1. periclase (magnesia), manganese substitutional on magnesium, total spin moment of 4 μB in the +1 charge state and 5 μB in the 0 charge state: DFT-HSE06 (remark: such values missed their lab check) emission bandwidth at 0 K for electron capture by a center of charge +1 0.86 eV, FWHM at 0 K of the luminescence from hole capture by a centre of charge 0 0.74 eV